{"formula": "Sc2Hf3Ge4", "sg": "P21/c", "xc": "r2SCAN meta-GGA", "photon-energy span of the hyperbolic band [eV]": 0.00, "CIELAB chroma C*ab": 4, "CIE 1976 lightness (L*)": 74, "colour coordinate a*": -1, "CIELAB yellow-blue coordinate b*": 4, "smallest principal plasma frequency ħω_p [eV]": 2.05}
{"formula": "Heusler InPd2Sc", "sg": "Fm-3m, cubic", "xc": "r2SCAN meta-GGA", "photon-energy span of the hyperbolic band [eV]": 0.00, "CIELAB chroma C*ab": 12, "CIE 1976 lightness (L*)": 65, "colour coordinate a*": 12, "CIELAB yellow-blue coordinate b*": 0.0, "smallest principal plasma frequency ħω_p [eV]": 5.90}
{"formula": "tantalum chromium carbide Ta2Cr2C3", "sg": "R-3m, rhombohedral", "xc": "r2SCAN meta-GGA", "photon-energy span of the hyperbolic band [eV]": 0.00, "CIELAB chroma C*ab": 10, "CIE 1976 lightness (L*)": 83, "colour coordinate a*": 1, "CIELAB yellow-blue coordinate b*": 10, "smallest principal plasma frequency ħω_p [eV]": 0.75}
{"formula": "Sc2Ti2N3", "sg": "C2/m", "xc": "r2SCAN meta-GGA", "photon-energy span of the hyperbolic band [eV]": 0.00, "CIELAB chroma C*ab": 7, "CIE 1976 lightness (L*)": 74, "colour coordinate a*": -5, "CIELAB yellow-blue coordinate b*": 5, "smallest principal plasma frequency ħω_p [eV]": 2.19}